Calculated properties

[PET-OMat-S (machine-learned potential)] Ru2Pt3 (space group R-3m), +1.6% biaxial strain in the (0001) plane: energy relative to the unstrained cell = 11.36 meV/atom, mean in-plane stress, positive in tension = 7.425 GPa
[HSE] orthorhombic HfSc3Ni2 (space group #42): theoretical band gap = 0.00 eV
[PET-OMat-S (machine-learned potential)] KRhS2 (space group P-3m1): formation energy = -0.77 eV per atom
[rSCAN] GaAlNAs (space group P2221), +2% biaxial strain in the (010) plane, other dimensions held (remark: doubtful: the average over energy may be far from the value at the Fermi level itself, and can even change the other way): density of states within about 0.2 eV of the Fermi level = 0.141 states/eV per atom